When an O atom (bonded to 1 In, 1 Ga and 1 Zn; 3.27 Å from the defect) at an O vacancy (charge +2; the missing O was bonded to 2 In and 1 Ga; nearest metals In at 2.3 Å, Ga at 2.9 Å, In at 3.0 Å, Ga at 3.7 Å and Ga at 3.8 Å) in glassy InGaZnO4 is calculated with HSE06 on r2SCAN geometries (remark: such values missed their lab check; a learned potential made the glass), the quadrupole coupling C_Q of ¹⁷O is 5.01 MHz.